Task: estimate the r2SCAN result for a two-dimensional structure of Sc2Sb2STe5 (remark: doubtful: it includes the strain energy of another functional's geometry).
Answer: formation energy -0.85 eV atom⁻¹